First-principles data

As2Se3 (P-3m1) (biaxially strained by +2.4% in the (0001) plane, cell otherwise fixed) was studied in optB86b-vdW (remark: without LO-TO splitting), where its ω_max(Γ) equals 235 cm⁻¹.

Within PBEsol, AlInSTe (Pm) (-0.5% isotropic strain within the (001) plane) (remark: without LO-TO splitting) is found to have an ω_max(Γ) of 414 cm⁻¹.

InAgAu2Pd (P3m1) (using the CoAu2AgIn cell parameters) was studied in r2SCAN (remark: without LO-TO splitting), where its ω_max(Γ) equals 186 cm⁻¹.

Within HSE06, Sn3CoMn2 (Cmmm) (remark: without LO-TO splitting) is found to have an ω_max(Γ) of 253 cm⁻¹.

Within PET-OMat-S (machine-learned potential), Ta3Ni (Pm-3n) (remark: without LO-TO splitting) is found to have an ω_max(Γ) of 259 cm⁻¹.

SiF4 (I-43m) (at a pressure of 2 GPa) was studied in rVV10 (remark: without LO-TO splitting), where its ω_max(Γ) equals 925 cm⁻¹.

Cu2IrMn (I4/mmm) was studied in HSE06 (remark: without LO-TO splitting), where its ω_max(Γ) equals 238 cm⁻¹.

BeCsBrCl2 (Cc) (+2.4% uniaxial deformation along [100]) was studied in PBEsol (remark: without LO-TO splitting), where its ω_max(Γ) equals 593 cm⁻¹.

Within HSE06, CdSiP2 (Pna21) (on the lattice of ZnSiP2) (remark: without LO-TO splitting) is found to have an ω_max(Γ) of 579 cm⁻¹.

SnNi3 (P63/mmc) (+0.8% isotropic strain within the (0001) plane) was studied in r2SCAN (remark: without LO-TO splitting), where its ω_max(Γ) equals 272 cm⁻¹.

Within EAM (force field), CuNiTa (P-6m2) (remark: without LO-TO splitting) is found to have an ω_max(Γ) of 266 cm⁻¹.

Within MACE-MPA-0 (machine-learned potential), K3LiS2 (P-4m2) (remark: without LO-TO splitting) is found to have an ω_max(Γ) of 222 cm⁻¹.

CuLaSc2 (P4mm) was studied in PBEsol (remark: without LO-TO splitting), where its ω_max(Γ) equals 198 cm⁻¹.

InCuNi2 (P4/mmm) was studied in r2SCAN (remark: without LO-TO splitting), where its ω_max(Γ) equals 249 cm⁻¹.

GaCaP (P4/nmm) was studied in PBEsol (remark: without LO-TO splitting), where its ω_max(Γ) equals 361 cm⁻¹.

Ni2Co3 (C2/m) was studied in r2SCAN (remark: without LO-TO splitting), where its ω_max(Γ) equals 277 cm⁻¹.

Within r2SCAN, InPt2Mg (P4/mmm) (remark: without LO-TO splitting) is found to have an ω_max(Γ) of 320 cm⁻¹.

Zr2Ni2Si (Immm) was studied in PET-OMat-S (machine-learned potential) (remark: without LO-TO splitting), where its ω_max(Γ) equals 393 cm⁻¹.

Al5InN6 (R3) was studied in PBEsol (remark: without LO-TO splitting), where its ω_max(Γ) equals 737 cm⁻¹.

Within rVV10, Bi2STeI2 (P3m1) (remark: without LO-TO splitting) is found to have an ω_max(Γ) of 213 cm⁻¹.

Within PBE0, Al2GaInN4 (C2/m) (at a pressure of 8 GPa) (remark: without LO-TO splitting) is found to have an ω_max(Γ) of 747 cm⁻¹.

Within PET-OMAD-S (machine-learned potential), GaAl2BAs4 (P3m1) (on the lattice of GaAl2BP4) (remark: without LO-TO splitting) is found to have an ω_max(Γ) of 671 cm⁻¹.

In2SnSe2Te2 (R3m) was studied in r2SCAN+rVV10 (remark: without LO-TO splitting), where its ω_max(Γ) equals 182 cm⁻¹.

Ni2TiZrGe4 (P4mm) (at a pressure of 20 GPa) was studied in r2SCAN (remark: without LO-TO splitting), where its ω_max(Γ) equals 327 cm⁻¹.